Computed values

* SrSn2Se3 in P-3m1, (10-10) surface, 11.1 Å film: HSEsol computed minimum direct band gap 0.972 eV
* In$_2$Sn$_3$S$_7$ in #11, neutral vacancy on the S sublattice (VS) (site 6 of 7), 48-atom simulation cell, with respect to the elemental phases: MACE-MPA-0 (machine-learned potential) formation energy E$_f$ 0.86 eV
* Be2Hf in P6/mmm: MS0 (remark: doubtful: it includes the strain energy of another functional's geometry) ΔH$_f$ -0.17 eV per atom
* MgNi$_5$(100) surface in #65, 10.7 Å thin film: r2SCAN+rVV10 surface energy per unit area 2.38 J m-2
* V$_4$GaC$_3$ in #194, B replacing C ($\mathrm{B_{C}}$) (site 1 of 2), 5.56% B doping: r2SCAN electronic density of states near the Fermi level (within about 0.4 eV) 0.406 states/eV per atom
* LaRuNAs in #129: HISS electronic density of states near the Fermi level (within about 0.4 eV) 0.248 states/eV per atom
* ZrNi$_2$In$_5$(100) surface in #139, 10.8 Å thin film: HSE06 (remark: doubtful: it includes the strain energy of another functional's geometry) surface energy per unit area 1.15 J m-2
* TiNi$_4$P$_2$(001) surface in #136, 7.0 Å thin film: HISS (remark: doubtful: it includes the strain energy of another functional's geometry) surface energy per unit area 2.13 J m-2
* LaNi$_3$GaB in #162, neutral Ni on the Ga site (NiGa), cell size N$_{atoms}$ = 36: r2SCAN average outward movement of the atoms coordinating the defect site 0.001 Å, largest displacement magnitude among host-lattice atoms 0.306 Å
* TaB2 in P-3m1, Y substituting for Ta, 1 in 18: PBEsol substitution energy -0.23 eV
* CdNb2O6 in C2/m: r2SCAN crystallographic density D$_x$ 5.427 g/cm³, mean nearest-neighbor separation 1.905 Å, cell parameter a 9.996 Å, cell length b 3.787 Å, cell parameter along the c axis 7.059 Å, interaxial angle β in the conventional cell 115.5 °; vs observed: CdNb2O6 (Pbcn): density 5.93 g/cm³ (single crystal, 290 K)
* NbMoN(100) surface in #129, 6.1 Å thin film: HISS electron work function 3.57 eV